Simulation summary

Within rev-vdW-DF2, Mo$_3$VS$_8$ (space group P-6m2) (at 4.5 GPa) is found to have a calculated bandgap of 0.00 eV.